Computed values

Formula; System; Functional; Remark; Result
amorphous InGaZnO4 cooled from the melt at 270 K/ps; O atom (neighbours Ga at 1.84 Å (which has 4 O), Ga at 1.91 Å (5 O), Zn at 2.02 Å (5 O)), pristine, quenched model 5, 1 eV broadening, energies calibrated against the measured ZnO peak; r2SCAN with half a core hole; "not checked against measurements; a learned potential made the glass"; "O K-edge absorption intensity at the top of peak 1 of 3 (as a cross section) 1.03 Mb; peak absorption cross section at the oxygen K edge (2nd peak out of 3) 0.87 Mb; σ_peak (O K-edge XAS, peak 3 of 3) 0.65 Mb"
amorphous InGaZnO_x (In/Ga/Zn molar ratio 1/3/2); O atom (neighbours Ga at 1.87 Å (which has 4 O), Zn at 1.95 Å (5 O), Zn at 2.12 Å (4 O), Zn at 2.15 Å (4 O)), pristine, quenched model 6, 1 eV broadening, energies calibrated against the measured ZnO peak; r2SCAN with half a core hole; "not checked against measurements; a learned potential made the glass"; "O K-edge absorption intensity at the top of peak 1 of 2 (as a cross section) 1.57 Mb; peak absorption cross section at the oxygen K edge (2nd peak out of 2) 0.58 Mb"
a-InZnO (In:Zn = 1:5); O atom (neighbours Zn at 1.89 Å (which has 4 O), Zn at 1.96 Å (4 O), Zn at 2.00 Å (5 O), Zn at 2.18 Å (5 O)), pristine, quenched model 4, 1 eV broadening, energies calibrated against the measured ZnO peak; r2SCAN with a full core hole; "not checked against measurements; a learned potential made the glass"; "O K-edge absorption intensity at the top of peak 1 of 3 (as a cross section) 0.99 Mb; peak absorption cross section at the oxygen K edge (2nd peak out of 3) 0.95 Mb; σ_peak (O K-edge XAS, peak 3 of 3) 0.43 Mb"
amorphous In-Ga-Zn oxide (In:Ga:Zn = 1:2:1); O atom (neighbours Ga at 1.90 Å (which has 4 O), Ga at 1.94 Å (4 O), Zn at 2.11 Å (4 O), In at 2.39 Å (5 O)), defect-free, quenched sample 6, 1 eV broadening, energy scale calibrated to ZnO's measured peak; LAK with a full core hole on r2SCAN geometries; "not checked against measurements; a learned potential made the glass"; "O K-edge absorption intensity at the top of peak 1 of 2 (as a cross section) 1.46 Mb; peak absorption cross section at the oxygen K edge (2nd peak out of 2) 0.98 Mb"
a-InZnO (In:Zn = 1:2); O atom (neighbours Zn at 1.97 Å (which has 4 O), Zn at 2.00 Å (4 O), In at 2.12 Å (6 O), Zn at 2.19 Å (5 O)), pristine, quenched model 3, 1 eV broadening, energies calibrated against the measured ZnO peak; r2SCAN with a full core hole; "not checked against measurements; a learned potential made the glass"; "O K-edge absorption intensity at the top of peak 1 of 4 (as a cross section) 0.90 Mb; peak absorption cross section at the oxygen K edge (2nd peak out of 4) 0.67 Mb; σ_peak (O K-edge XAS, peak 3 of 4) 0.91 Mb; maximum cross-section of the 4th of 4 peaks in the O K-edge absorption spectrum 0.41 Mb"
a-InZnO (In:Zn = 2:1); O atom (neighbours In at 2.13 Å (which has 6 O), In at 2.17 Å (5 O), In at 2.18 Å (5 O), In at 2.24 Å (5 O)), pristine, quenched model 2, 1 eV broadening, energies calibrated against the measured ZnO peak; LAK with a full core hole on r2SCAN geometries; "not checked against measurements; a learned potential made the glass"; "O K-edge absorption intensity at the top of peak 1 of 3 (as a cross section) 0.99 Mb; peak absorption cross section at the oxygen K edge (2nd peak out of 3) 0.70 Mb; σ_peak (O K-edge XAS, peak 3 of 3) 0.75 Mb"
amorphous InGaZnO_x (In/Ga/Zn molar ratio 3/2/1); O atom (neighbours In at 2.03 Å (which has 5 O), In at 2.07 Å (6 O), In at 2.09 Å (5 O)), pristine, quenched model 1, 1 eV broadening, energies calibrated against the measured ZnO peak; r2SCAN with a full core hole; "not checked against measurements; a learned potential made the glass"; "O K-edge absorption intensity at the top of peak 1 of 3 (as a cross section) 0.81 Mb; peak absorption cross section at the oxygen K edge (2nd peak out of 3) 0.69 Mb; σ_peak (O K-edge XAS, peak 3 of 3) 0.67 Mb"
a-InZnO (In:Zn = 5:1); "O atom (of a hydroxyl; neighbours In at 2.24 Å (which has 6 O), In at 2.27 Å (6 O), In at 2.33 Å (6 O); H at 1.007 Å; 1.01 Å from the defect) at interstitial H (charge +1; as a hydroxyl; nearest metals Zn at 2.2 Å, In at 2.5 Å, In at 2.5 Å, Zn at 2.7 Å and In at 2.8 Å), 1 eV smearing, energy calibration from the experimental ZnO peak position"; LAK with a full core hole on r2SCAN geometries; "not checked against measurements; a learned potential made the glass"; "O K-edge absorption intensity at the top of peak 1 of 3 (as a cross section) 0.92 Mb; peak absorption cross section at the oxygen K edge (2nd peak out of 3) 1.02 Mb; σ_peak (O K-edge XAS, peak 3 of 3) 1.19 Mb"
amorphous InGaZnO_x (In/Ga/Zn molar ratio 2/2/1); O atom (neighbours Zn at 1.89 Å (which has 4 O), In at 2.03 Å (5 O), In at 2.17 Å (6 O)), pristine, quenched model 6, 1 eV broadening, energies calibrated against the measured ZnO peak; r2SCAN with half a core hole; "not checked against measurements; a learned potential made the glass"; "O K-edge absorption intensity at the top of peak 1 of 2 (as a cross section) 0.83 Mb; peak absorption cross section at the oxygen K edge (2nd peak out of 2) 1.21 Mb"
a-InGaO (In:Ga = 1:1); mean spectrum of 8 random O atoms, pristine, quenched model 6, 1 eV broadening, energies calibrated against the measured ZnO peak; r2SCAN with half a core hole; "not checked against measurements; a learned potential made the glass"; O K-edge peak absorption cross section (single peak) 1.16 Mb
amorphous Ga-Zn oxide (Ga:Zn = 1:2); "O atom (of a hydroxyl; neighbours Zn at 2.04 Å (which has 4 O), Zn at 2.05 Å (4 O), Zn at 2.12 Å (4 O); H at 0.979 Å; 0.98 Å from the defect) at interstitial H (charge +1; as a hydroxyl; nearest metals Zn at 2.3 Å, Zn at 2.4 Å, Ga at 2.5 Å, Zn at 2.5 Å and Zn at 2.5 Å), 1 eV broadening, energy scale calibrated to ZnO's measured peak"; r2SCAN with half a core hole; "not checked against measurements; a learned potential made the glass"; O K-edge peak absorption cross section (single peak) 1.62 Mb
a-InGaO (In:Ga = 1:2); "O atom (neighbours Ga at 2.04 Å (which has 5 O), In at 2.14 Å (5 O), In at 2.26 Å (6 O), In at 2.26 Å (5 O); 2.24 Å from the defect) at an O vacancy (charge +2; the missing O was bonded to 3 In and 1 Ga; nearest metals In at 2.3 Å, In at 2.3 Å, Ga at 2.5 Å, In at 2.9 Å and Ga at 3.6 Å), 1 eV smearing, energy calibration from the experimental ZnO peak position"; r2SCAN with half a core hole; "not checked against measurements; a learned potential made the glass; includes a lasting rearrangement of the glass"; "O K-edge absorption intensity at the top of peak 1 of 3 (as a cross section) 1.48 Mb; peak absorption cross section at the oxygen K edge (2nd peak out of 3) 0.82 Mb; σ_peak (O K-edge XAS, peak 3 of 3) 0.46 Mb"
amorphous Ga-Zn oxide (Ga:Zn = 5:1); "O atom (neighbours Ga at 1.85 Å (which has 4 O), Ga at 1.96 Å (4 O), Zn at 2.01 Å (4 O), Ga at 2.25 Å (5 O); 3.12 Å from the defect) at an O vacancy (charge +2; the missing O was bonded to 1 Ga and 2 Zn; nearest metals Ga at 2.3 Å, Zn at 2.9 Å, Ga at 2.9 Å, Zn at 2.9 Å and Ga at 3.3 Å), 1 eV broadening, energy scale calibrated to ZnO's measured peak"; r2SCAN with half a core hole; "not checked against measurements; a learned potential made the glass"; "O K-edge absorption intensity at the top of peak 1 of 4 (as a cross section) 1.51 Mb; peak absorption cross section at the oxygen K edge (2nd peak out of 4) 0.76 Mb; σ_peak (O K-edge XAS, peak 3 of 4) 0.85 Mb; maximum cross-section of the 4th of 4 peaks in the O K-edge absorption spectrum 0.64 Mb"